Computed values

Compound	Space group	Method	Volume [Å³/atom]
InGaAl2Se6	Pm	PBEsol	25.8